Calculated properties

the reaction CH3C(CH2)(CH3)N* → CH3C(CH3)N* + CH2* on Al-terminated Al3Ta(110)
functional: harmonic transition-state theory on r2SCAN+rVV10//rev-vdW-DF2
remark: the same calculation in rev-vdW-DF2 missed its lab check on barriers
log10(k1/s⁻¹), forward step, T = 200 °C: 4.6
log10(k1/s⁻¹), forward step, T = 300 °C: 6.1
log10(k1/s⁻¹), forward step, T = 400 °C: 7.2
log10 of the reverse rate constant in s⁻¹ at 300 °C, per site at unit coverages: 4.2

amorphous HfO2 with 6.7 OH per nm², reaction C4H10N* + H2O → BuNH2 + OH* at a full inhibitor layer of butylamine (bound by BuNH2 + OH* → C4H10N* + H2O; 4.2 per nm²), 1.19 nm² cell
functional: optB88-vdW//r2SCAN+rVV10
remark: r2SCAN+rVV10 missed its lab check on layers' densities and losses; one patch of a glass that a learned potential made
energy of the adsorbed products relative to the separated reactants: -0.72 eV
overall energy change of reaction from isolated reactants to isolated products: 0.03 eV
energy required to desorb the gaseous product: 0.75 eV

gas-phase dissociative electron attachment e⁻ + MoCp(OH) → MoCp + OH⁻
functional: CCSD(T)//ωB97X-D3(BJ)
remark: not checked against measurements; some of this molecule's thresholds have a large triples correction
minimum energy thermochemically required for the reaction at 0 K: 3.70 eV

a-InGaZnO4 model prepared by cooling at 270 K/ps, O atom (bonded to 2 In and 1 Ga at 1.87 to 2.24 Å), quenched, defect-free, sample ID 2
functional: HSE06 on r2SCAN geometries
remark: such values missed their lab check; a learned potential made the glass
C_Q(¹⁷O): 4.46 MHz

amorphous multicomponent oxide with In, Ga and Zn cations in a mole ratio of 4:1:1, O atom (bonded to 1 In and 2 Ga; to 2 In and 2 Ga without the defect; 3.56 Å from the defect) at an O vacancy holding two H (charge 0; as two H on metals; the missing O was bonded to 3 In and 1 Ga; nearest metals In at 2.2 Å, In at 2.2 Å, In at 2.2 Å, Ga at 2.3 Å and In at 3.1 Å)
functional: LAK on r2SCAN geometries
remark: such values missed their lab check; a learned potential made the glass
C_Q(¹⁷O): 4.27 MHz

diamond (C), B-B pair (B_C–B_C), minimum-energy configuration at every charge state
functional: DD-r2SCAN
lowest principal value of the elastic dipole tensor for q = -1, EF = E_VBM (positive = expansive): 7.2 eV
middle of the three eigenvalues of the elastic dipole P, charge state q = -1, Fermi level pinned at the VBM, P > 0 for expansion: 13.5 eV
largest elastic dipole eigenvalue at charge -1, Fermi energy at the valence-band maximum (positive if the lattice expands): 13.5 eV

Ir (No. 225), vacancy-mediated Ir self-diffusion jump, jump vector (0, 0.5, 0.5) in fractional coordinates, jump length 2.72 Å
functional: PBEsol
remark: not checked against measurements
energy barrier Eb: 2.79 eV

3-layer stack of MoSi2N4 in AbBcBbA CaAbAaC AbBcBbA stacking, registry given bottom first, anions in caps
functional: LDA
remark: not checked against measurements
in-plane lattice constant held at the single-layer value: 2.878 Å
electrostatic potential step Δφ across the slab (vacuum above minus below): 0.0 mV
out-of-plane 2D polarization (positive upward): 0.000 pC/m

Cl transfer from adsorbed cyclo[CH(SiCl2)CHCHCHCH] to the Si-terminated PtSi(011) surface (indexed with b < a < c) to form adsorbed cyclo[CH(SiCl)CHCHCHCH]
functional: rev-vdW-DF2
remark: this method missed its lab check
forward barrier Ea,fwd, referenced to the adsorbed reactant: 0.49 eV

bare Pt(111), ordered monolayer of the thiol C11H24S (R-SH → RS* + ½ H2, R = undecyl), 4.28 molecules per nm², 2 per cell
functional: r2SCAN+rVV10 on rev-vdW-DF2 geometries
remark: not checked against measurements
per-molecule reaction energy ΔEr (from the uncoated surface and gaseous reactant, ΔEr < 0 favorable): -2.57 eV
work function of the bare surface: 5.84 eV

dissociation of adsorbed CH3CH2C into adsorbed CH3CHC and H on Ru(10-11)
functional: harmonic transition-state theory on RPBE//rev-vdW-DF2
log10(k1/s⁻¹), forward step, T = 200 °C: 7.3
log10(k1/s⁻¹), forward step, T = 300 °C: 8.3
log10(k1/s⁻¹), forward step, T = 400 °C: 9.0
log10 of the reverse rate constant in s⁻¹ at 300 °C, per site at unit coverages: 8.5

hydroxylated (0001) surface of α-Al2O3 at a bridging OH coverage of 15.3 nm⁻², band of the bend of OH bonded to two Al (the 3rd highest in wavenumber of 4 such; 2 modes per cell) at the reacting site after the step O-H* + Hf(MeCp)2Me(OMe) → O-Hf(MeCp)2(OMe)* + CH4, 1.4 nm² per periodic cell
functional: r2SCAN+rVV10
remark: not checked against measurements; the product may have lower forms; less sure, as it couples to atoms that were held
IR band intensity per simulation cell (electric field along the surface normal): 26 km/mol

gold cluster (n = 5) on a monolayer WSe2 support, most stable 3D or vertical isomer
functional: r2SCAN+rVV10
minimum intra-cluster Au-Au bond length: 2.64 Å
minimum distance to surface Se atoms: 2.49 Å
cluster net charge from Bader analysis: -0.18 e
ms of the cluster (Hirshfeld, net): 0.7 μ_B
cluster–support adhesion energy, E_adh (gas-phase cluster fixed in the adsorbed geometry as reference, positive for binding): 2.08 eV

gas-phase reaction WOBr2 → WBr2 + O
functional: a collision-limit estimate on r2SCAN-D4//PBE0-D3(BJ) with Lindemann falloff
remark: not checked against measurements; a ground state's spin is unsure
log10(k_max / s⁻¹) at 300 °C in 100 Pa N2, with k_max an upper bound on the rate constant: -53.0

reaction HMe-amd* → Me-amd* + H* on Sc/Si-terminated ScSi(010) (axes c < a < b), HMe-amd: N,N'-dimethylacetamidine, Me-amd: N,N'-dimethylacetamidinate
functional: harmonic transition-state theory on r2SCAN+rVV10//rev-vdW-DF2
remark: the same calculation in rev-vdW-DF2 missed its lab check on barriers; the program warned about an electronic state
log10(k1/s⁻¹), forward step, T = 200 °C: 10.9
log10(k1/s⁻¹), forward step, T = 300 °C: 11.4
log10(k1/s⁻¹), forward step, T = 400 °C: 11.8
log10 of the reverse rate constant in s⁻¹ at 300 °C, per site at unit coverages: -2.3
log10 of the reactive sticking probability at 300 °C: 0.0

dissociative ionization of gas-phase SiFClBr by electron impact to give SiClBr⁺ + F + 2e⁻
functional: B2GP-PLYP-D3(BJ)//ωB97X-D3(BJ)
remark: not checked against measurements
minimum energy thermochemically required for the reaction at 0 K: 13.96 eV

zinc-blende AlAs (F-43m), interstitial H, charge -1
functional: PBEsol (partly with r2SCAN force constants) + T-matrix
remark: not checked against measurements; the defect's scattering is probably a little low; a weak resonance can come from the cell's size
ν_res for phonon scattering: 1.7 THz

isolated F⁰–Sc⁰ atom pair, lowest state found, referenced to the free atoms
functional: scalar-relativistic LDA
remark: not checked against measurements
energy relative to the separated atoms at R = 0.4 Å: 857.3 eV
energy relative to the separated atoms at R = 0.45 Å: 635.4 eV
energy relative to the separated atoms at R = 0.5 Å: 466.9 eV
energy relative to the separated atoms at R = 0.6 Å: 249.5 eV
energy relative to the separated atoms at R = 0.7 Å: 136.4 eV
energy relative to the separated atoms at R = 0.8 Å: 77.23 eV

a-SiO2 with an OH site density of 4.1 sites/nm², tetrakis(dimethylamido)hafnium adsorbed on a full inhibitor layer of bis(dimethylamino)dimethylsilane (bound by SiMe2(NMe2)2 + H* → SiC4H12N* + C2H7N; 2.1 per nm²), surface cell area 1.45 nm², p = 10 Pa
functional: transition-state theory on optB88-vdW//r2SCAN+rVV10
remark: not checked against measurements; one patch of a glass that a learned potential made; the slab has a lower form; with estimated vibrations
log10 θeq of the intact molecule at 250 °C, neglecting reactions: -6.5

gaseous Se(SH)2, name: bis(sulfanyl)selenium
functional: ωB97X-D3(BJ)
q_Hirshfeld(Se): 0.04 e
charge per SH group (Hirshfeld): -0.02 e

gas-phase reaction Zr(NMe2)3(NEt2) → ZrH(NMe2)3 + EtN=CHMe
functional: ωB97M-V//PBE0-D3(BJ)
remark: not checked against measurements
enthalpy of reaction at 298 K: 169.5 kJ/mol
G(products) − G(reactants) at 298 K and 1 bar: 115 kJ/mol
G(products) − G(reactants) at 500 K and 1 bar: 75 kJ/mol
G(products) − G(reactants) at 700 K and 1 bar: 34 kJ/mol

missing oxygen atom near the interface of o-Hf0.5Zr0.5O2(100) on a-SiO2, 3.0 Å into orthorhombic Hf0.5Zr0.5O2 from interface 2, site bonded to 2 Hf + 1 Zr
functional: HSE06
remark: one site in one model; not converged with the cell's size; this method missed its lab check
CTL (+1/0) relative to the o-Hf0.5Zr0.5O2 VBM: 4.59 eV
transition level below conduction band of orthorhombic Hf0.5Zr0.5O2 (+1/0): 0.98 eV
Fermi level above the amorphous SiO2 VBM at which charge states +1 and 0 have equal formation energy: 5.00 eV
(+1/0) charge transition level below the CBM of amorphous SiO2: 2.47 eV

the bcc W(110) / 3 O atoms per nm² / fcc Cu(111) junction, listed from the bottom up, matched at 14:18 surface cells, strained by up to 1.3%, each crystal's close-packed rows turned from the last one's by 6°
functional: r2SCAN
remark: an idealized interface
net areal charge of the O from Bader (QTAIM) partitioning: -3.5 e/nm²

amorphous oxide of Ga and Zn in the atomic ratio 1:2, O atom (bonded to 1 Ga and 2 Zn; 3.24 Å from the defect) at an O vacancy holding one H (charge +1; as H on metal; the missing O was bonded to 2 Ga and 2 Zn; nearest metals Ga at 1.7 Å, Zn at 2.5 Å, Zn at 2.7 Å, Zn at 3.4 Å and Ga at 3.6 Å)
functional: r2SCAN
remark: not checked against measurements; a learned potential made the glass; includes a lasting rearrangement of the glass; without the cell's charged background, about 0.2 eV higher per unit of positive charge; with the core hole its sign may differ
initial-state O 1s core-level binding energy shift relative to the O average in the defect-free film: -0.41 eV
defect-induced initial-state shift in the O 1s binding energy of the same atom: -0.30 eV

isolated Ne⁰–Al⁰ atom pair, lowest state found, referenced to the free atoms
functional: scalar-relativistic LDA
remark: not checked against measurements
energy relative to the separated atoms at R = 0.1 Å: 9773.3 eV
energy relative to the separated atoms at R = 0.15 Å: 5075.6 eV
energy relative to the separated atoms at R = 0.2 Å: 3050.8 eV
energy relative to the separated atoms at R = 0.25 Å: 1950.3 eV
energy relative to the separated atoms at R = 0.3 Å: 1292.8 eV
energy relative to the separated atoms at R = 0.35 Å: 886.8 eV

β-Si3N4(0001) termination carrying 6.0 NH2 + 6.0 NH per nm², O atom (in C3H9HfO3; bonded to C and Hf; one of 3 alike) of the adsorbed product of the step N-H* + Hf(OMe)4 → N-Hf(OMe)3* + MeOH, at a coverage of 0.67/nm²
functional: r2SCAN ΔSCF on r2SCAN+rVV10 geometries
remark: its lab check passed, but had no case like this; the product may have lower forms
BE(O 1s) relative to E_vac of the surface prior to adsorption (single-line experimental calibration): 534.45 eV

COS on clean TiN(100), molecular adsorption, coverage 0.86 nm⁻²
functional: r2SCAN+rVV10
sum of the net atomic Bader charges over the adsorbate: -0.51 e
adsorbate-induced work-function shift, Δφ: 0.93 eV

Al0.75Sc0.25N:Mg,O (rock salt, Mg cation fraction 4.17%, O anion fraction 4.17%), zero stress, one Al34Sc12Mg2N46O2 special quasirandom structure (SQS)
functional: HSE06 on r2SCAN+rVV10 geometries
remark: this method missed its lab check
theoretical energy band gap (counting any defect levels): 3.1 eV

monoclinic LaPt2Ge2 (No. 14), r2SCAN-relaxed structure, b < c < a
functional: LAK + Boltzmann transport with a constant mean free path
remark: not checked against measurements
transverse Lorentz-force magnetoresistance Δρ/ρ (mean over three axes, B × MFP = 100 T nm): 4.2 %
transverse Lorentz-force magnetoresistance Δρ/ρ (mean over three axes, B × MFP = 1000 T nm): 93 %
orbital contribution to the longitudinal magnetoresistance at Bλ = 100 T nm, averaged over x, y and z: 2.2 %
orbital contribution to the longitudinal magnetoresistance at Bλ = 1000 T nm, averaged over x, y and z: 32 %

dissociative attachment process e + MoF2(NH2) → F⁻ + MoF(NH2) in the gas phase
functional: CCSD(T)//ωB97X-D3(BJ)
remark: not checked against measurements
minimum energy thermochemically required for the reaction at 0 K: 2.12 eV

N_O in amorphous In-Zn oxide (In:Zn = 1:1), EF = EC, with ½N2 and ½O2 as reference states
functional: HISS
remark: a learned potential made the glass; not checked against measurements, and a related check on crystals missed; a single hole may be bound too weakly
σ(E_f) over sites, q = 0: 0.29 eV

N_O in amorphous In-Zn oxide (In:Zn = 2:1), charge 0, with N bonded to Zn at 1.94 Å, Zn at 2.11 Å, In at 2.20 Å, In at 2.21 Å
functional: r2SCAN
remark: a learned potential made the glass
q_Bader of that N: -1.19 e